At the GFN1-xTB (tight binding) level, B₇N₄P₃ (R3m) (biaxially strained by +1.5% in the (0001) plane) shows an E_strain of 6.130 meV/atom and an avg. in-plane stress (+ = tension) of 7.494 GPa.